Simulation summary

At the r2SCAN meta-GGA level, Zn<sub>17</sub>Th<sub>2</sub> [R-3m, rhombohedral] shows a N(E<sub>F</sub>) of 0.21 per eV per atom.
According to r2SCAN meta-GGA, Co<sub>2</sub>Mg<sub>3</sub>Sc<sub>4</sub> [P2/m, monoclinic] has a N(E<sub>F</sub>) of 0.74 per eV per atom.
At the r2SCAN+rVV10 level, BiSnLa<sub>4</sub>Te<sub>2</sub> [P2/m, monoclinic] shows a N(E<sub>F</sub>) of 0.31 per eV per atom.
At the r2SCAN+rVV10 level, Ba<sub>6</sub>SbS<sub>4</sub> [Cmcm, orthorhombic] shows a N(E<sub>F</sub>) of 0.16 per eV per atom.
According to r2SCAN meta-GGA, Al<sub>3</sub>Ni<sub>2</sub>Ti<sub>3</sub> [P-62m, hexagonal] has a N(E<sub>F</sub>) of 0.73 per eV per atom.
At the r2SCAN meta-GGA level, CaIn2Ga [I4/mmm] shows a N(E<sub>F</sub>) of 0.47 per eV per atom.
According to r2SCAN meta-GGA, Zn<sub>2</sub>PtMg<sub>4</sub> [R-3m, rhombohedral] has a N(E<sub>F</sub>) of 0.27 per eV per atom.
According to r2SCAN meta-GGA, Ni<sub>2</sub>Fe [I4<sub>1</sub>/amd, tetragonal] has a N(E<sub>F</sub>) of 0.95 per eV per atom.
At the r2SCAN meta-GGA level, Y6AlSi2 [Immm] shows a N(E<sub>F</sub>) of 0.61 per eV per atom.
According to r2SCAN meta-GGA, Hf6Sn2B [P-62m] has a N(E<sub>F</sub>) of 0.41 per eV per atom.
According to r2SCAN meta-GGA, Cd<sub>2</sub>Ag<sub>3</sub>Sr [P6/mmm, hexagonal] has a N(E<sub>F</sub>) of 0.33 per eV per atom.
At the r2SCAN meta-GGA level, InVRu<sub>2</sub> [P4/mmm, tetragonal] shows a N(E<sub>F</sub>) of 0.46 per eV per atom.
At the r2SCAN meta-GGA level, ordered PdIn<sub>0.5</sub>Al<sub>0.5</sub> [P4/mmm, tetragonal] shows a N(E<sub>F</sub>) of 0.31 per eV per atom.
According to r2SCAN meta-GGA, NiFeTa<sub>2</sub> [Amm2, orthorhombic] has a N(E<sub>F</sub>) of 0.33 per eV per atom.
According to r2SCAN meta-GGA, ZrCrSe<sub>3</sub> [R-3, rhombohedral] has a N(E<sub>F</sub>) of 0.25 per eV per atom.
According to r2SCAN meta-GGA, Pt<sub>2</sub>Rh<sub>6</sub>NiLa<sub>3</sub> [R-3m, rhombohedral] has a N(E<sub>F</sub>) of 0.53 per eV per atom.
According to r2SCAN+rVV10, K2MnS3 [Cmcm] has a N(E<sub>F</sub>) of 0.062 per eV per atom.
At the r2SCAN meta-GGA level, Ga<sub>3</sub>Rh<sub>2</sub>Sc<sub>2</sub> [C2/m, monoclinic] shows a N(E<sub>F</sub>) of 0.46 per eV per atom.
At the r2SCAN meta-GGA level, NiPdAl2 [P4/mmm] shows a N(E<sub>F</sub>) of 0.35 per eV per atom.
According to r2SCAN meta-GGA, LuPd5As [P4/mmm] has a N(E<sub>F</sub>) of 0.24 per eV per atom.
According to r2SCAN meta-GGA, Mo<sub>4</sub>W<sub>3</sub>Nb<sub>4</sub> [C2/m, monoclinic] has a N(E<sub>F</sub>) of 0.46 per eV per atom.
According to r2SCAN meta-GGA, Y<sub>6</sub>SiS<sub>4</sub> [Cmcm, orthorhombic] has a N(E<sub>F</sub>) of 0.56 per eV per atom.
At the r2SCAN meta-GGA level, Al<sub>5</sub>RhFe<sub>4</sub> [Pmmm, orthorhombic] shows a N(E<sub>F</sub>) of 0.30 per eV per atom.
According to r2SCAN meta-GGA, CsCl-type uranium arsenide has a N(E<sub>F</sub>) of 0.22 per eV per atom.
According to r2SCAN meta-GGA, MoTa<sub>7</sub> [C2/m, monoclinic] has a N(E<sub>F</sub>) of 1.01 per eV per atom.
According to r2SCAN meta-GGA, CoNi<sub>3</sub>Se<sub>2</sub>S<sub>2</sub> [Cmm2, orthorhombic] has a N(E<sub>F</sub>) of 0.60 per eV per atom.
According to r2SCAN meta-GGA, Ga<sub>2</sub>Ag<sub>3</sub>Mg<sub>2</sub> [Immm, orthorhombic] has a N(E<sub>F</sub>) of 0.29 per eV per atom.
According to r2SCAN meta-GGA, MgYGe [I4/mmm, tetragonal] has a N(E<sub>F</sub>) of 0.33 per eV per atom.
According to r2SCAN meta-GGA, Ti6FeIr [I4/mmm] has a N(E<sub>F</sub>) of 1.13 per eV per atom.
At the r2SCAN meta-GGA level, IrW<sub>5</sub>Ta<sub>6</sub> [Immm, orthorhombic] shows a N(E<sub>F</sub>) of 0.43 per eV per atom.
According to r2SCAN meta-GGA, Sc<sub>6</sub>CO<sub>2</sub>N<sub>2</sub> [C2/m, monoclinic] has a N(E<sub>F</sub>) of 0.28 per eV per atom.
According to r2SCAN meta-GGA, PdCaSr [P2<sub>1</sub>/c, monoclinic] has a N(E<sub>F</sub>) of 0.48 per eV per atom.